Simulation summary

Within PBEsol, BaSrHfTiO6 (F-43m) (-0.75% biaxial strain in the (001) plane) is found to have a density ρ of 7.038 g/cm³, a mean nearest-neighbor separation of 2.139 Å, a minimum first-shell distance around Sr of 2.826 Å, a longest Sr–neighbour distance in the first coordination sphere of 2.843 Å and a strain perpendicular to the (001) plane of 0.436 %.

Within PBE, orthorhombic CoCdO3 (Pnma, No. 62) is found to have a density ρ of 7.029 g/cm³, a mean nearest-neighbor separation of 1.983 Å, a length of lattice vector a of 5.293 Å, a cell length b of 7.436 Å, a length of lattice vector c of 5.266 Å and a shortest distance between cobalt and a neighbouring atom of 1.923 Å.

Within PBEsol, Mn6RuPtO2 (P4/mmm) is found to have a density ρ of 9.274 g/cm³, a mean nearest-neighbor separation of 2.102 Å, a length of lattice vector a of 3.891 Å, a length of lattice vector c of 7.779 Å and a mean O-site bond distance (CN = 6) of 1.945 Å.

Within PBEsol, cubic NbTaCo4 (F-43m, No. 216) is found to have a density ρ of 11.58 g/cm³, a mean nearest-neighbor separation of 2.478 Å, a length of lattice vector a of 6.636 Å and a mean Ta-site bond distance (CN = 16) of 2.781 Å.

Within PBE, orthorhombic Na2PrTe2F (Cmmm, No. 65) is found to have a density ρ of 4.012 g/cm³, a mean nearest-neighbor separation of 2.820 Å, a length of lattice vector a of 8.377 Å, a cell length b of 9.722 Å, a length of lattice vector c of 4.686 Å and a mean Pr-site bond distance (CN = 2) of 2.343 Å.

Within PBE, tetragonal MnFePd2 (P4/mmm, No. 123) (remark: not the ground state) is found to have a density ρ of 9.297 g/cm³, a mean nearest-neighbor separation of 2.702 Å, a length of lattice vector a of 3.972 Å, a length of lattice vector c of 3.664 Å and a mean Pd-site bond distance (CN = 12) of 2.737 Å.

trigonal SnPb5C4Ge2 (P3m1, No. 156) was studied in PBEsol, where its density ρ equals 8.798 g/cm³, its mean nearest-neighbor separation equals 2.399 Å, its length of lattice vector a equals 3.643 Å, its length of lattice vector c equals 22.14 Å and its mean distance between the Pb site and its first-shell neighbors equals 2.458 Å.

Au3Pd4Sn2 (P-3m1) was studied in PBEsol, where its density ρ equals 11.73 g/cm³, its mean nearest-neighbor separation equals 2.670 Å, its length of lattice vector a equals 4.068 Å, its length of lattice vector c equals 12.38 Å and its mean distance between the Pd site and its first-shell neighbors equals 2.872 Å.